Simulation summary

Formula	Symmetry	Case	Theory	Remark	Result
cubic Al$_{16}$Ru$_7$Ti$_6$	Fm$\bar{3}$m, #225	point defect V$_{\mathrm{Ru}}^{×}$ (site 2 of 2), 29-atom supercell, elemental reference states	r2SCAN	-	E$_{form}$ 2.22 eV
trigonal ordered Hg$_{0.25}$Zn$_{0.75}$Se$_{0.25}$Te$_{0.75}$	P3m1, #156	-	LDA	-	calculated HOMO-LUMO gap 0.000 eV
hexagonal Al$_5$Mo	P6$_3$22, #182	point defect Cu$_{\mathrm{Mo}}$, 1 of 8 replaced	PBEsol	-	electronic density of states near the Fermi level (within about 0.4 eV) 0.243 states/eV per atom
trigonal Rh$_3$Y$_2$Mg(10$\bar{1}$0)	P$\bar{3}$m1, #164	8.1 Å thick film	HISS	-	E$_{vac}$ − E$_F$ 3.30 eV
monoclinic InBa$_2$Te$_4$	P2$_1$/m, #11	point defect In$_{\mathrm{Te}}^{×}$ (site 2 of 3), periodic cell with 28 atoms	LDA	doubtful	electronic density of states near the Fermi level (within about 0.4 eV) 0.191 states/eV per atom
tetragonal Ni$_2$Ru$_2$Mo	I4mm, #107	-	PBEsol	-	elastic tensor component C$_{33}$ 363.1 GPa; elastic tensor component C$_{44}$ 181.9 GPa; Poisson's ratio (Hill) 0.310; speed of sound (longitudinal, polycrystalline) 6.354 km/s; polycrystalline shear wave velocity 3.331 km/s; Debye temperature (elastic) 476.9 K
orthorhombic ordered W$_{0.5}$Mo$_{0.5}$SeTe	Pmm2, #25	point defect Se$_{\mathrm{Te}}^{×}$ (next to 3 W), periodic cell with 24 atoms	HSE06	-	calculated max. energy gap near E$_F$ 1.218 eV; calculated HOMO-LUMO gap 1.218 eV
hexagonal Ga$_2$S$_3$	-	point defect Ti$_{\mathrm{Ga}}$ (site 1 of 2), 1 of 12 replaced	HSE06	-	substitution energy -1.36 eV
tetragonal CdBeSe$_2$(110)	I$\bar{4}$2d, #122	8.0 Å thick film	SCAN	doubtful: it includes the strain energy of another functional's geometry	surface formation energy 0.43 J m-2
orthorhombic MoW$_2$Ta(010)	Imm2, #44	6.7 Å thick film	r²SCAN+SOC	-	surface formation energy 3.37 J m-2
monoclinic V$_2$PdTe$_6$	C2/m, #12	-	rVV10	-	electronic density of states near the Fermi level (within about 0.2 eV) 0.719 states/eV per atom; spin polarization near the Fermi level 29.70 %; G$_H$ 16.55 GPa; E$_{VRH}$ 42.25 GPa; largest on-site spin moment 1.285 μB; Poisson's ratio (Hill) 0.276
InScSr	-	(100) slab, about 7 Å thick, orientation given in the ordered crystal's axes, with aluminum in place of the outermost indium	HSEsol	-	calculated energy band gap 0.00 eV
tetragonal Co$_3$Ir$_4$Ru(110)	P4/mmm, #123	9.3 Å thick film	r²SCAN+rVV10	doubtful	calculated energy band gap 0.00 eV
monoclinic Mo$_8$V$_3$(100)	C2/m, #12	14.1 Å thick film	r2SCAN	-	electronic density of states near the Fermi level (within about 0.2 eV) 0.720 states/eV per atom
Sc$_2$Sb	-	(101) slab, ≈7 Å thick, Sc → Lu substitution at the outermost Sc sites	HSE06	-	electronic density of states near the Fermi level (within about 0.2 eV) 0.946 states/eV per atom
triclinic SbBrCl$_3$	P1, #1	point defect V$_{\mathrm{Br}}^{×}$ (site 1 of 2), periodic cell with 30 atoms	rMS-RPBEl	-	total spin moment per cell 0.999 μB; largest on-site spin moment 0.215 μB
Cs2TaBr2I4	C2/m	(110) surface, 6.4 Å film	HSE06	doubtful: it includes the strain energy of another functional's geometry	surface formation energy 0.04 J m-2
tetragonal NiFe$_2$W	P4/mmm, #123	point defect Al$_{\mathrm{Fe}}$, 1 of 16 replaced	r2SCAN	-	electronic density of states near the Fermi level (within about 0.4 eV) 0.723 states/eV per atom; spin polarization near the Fermi level 10.17 %; total spin moment per cell 15.06 μB; largest on-site spin moment 2.214 μB
rhombohedral GaMn	R$\bar{3}$m, #166	point defect Hg$_{\mathrm{Ga}}$ (site 2 of 3), 1 of 13 replaced	PBEsol	doubtful	electronic density of states near the Fermi level (within about 0.4 eV) 0.835 states/eV per atom; spin polarization near the Fermi level 6.00 %; total spin moment per cell 24.18 μB; largest on-site spin moment 2.353 μB
orthorhombic Sn$_4$Cu$_4$Pd$_3$Ni$_5$	Pmmm, #47	-	MACE-MPA-0 (machine-learned potential)	-	polycrystalline shear wave velocity 2.305 km/s; Debye temperature (elastic) 317.2 K
cubic Cs$_2$PoAt$_6$(111)	Fm$\bar{3}$m, #225	13.8 Å thick film	optB88-vdW	-	ionization potential 5.59 eV
rhombohedral Zn$_3$Ba$_4$	R$\bar{3}$m, #166	point defect V$_{\mathrm{Zn}}^{×}$ (8-fold site), periodic cell with 28 atoms	r2SCAN	-	electronic density of states near the Fermi level (within about 0.4 eV) 1.076 states/eV per atom
Sr4TiCoO8	Cmmm	neutral Sr vacancy (site 2 of 2), 28-atom cell	SOGGA	-	total spin moment per cell 4.003 μB; largest on-site spin moment 1.119 μB
InAlSe2	Cc	(010) surface, 4.3 Å film	PBEsol	-	mean nearest-neighbour distance 2.453 angstrom; geometric slab thickness excluding atomic radii 3.000 angstrom; smallest interatomic separation 2.248 angstrom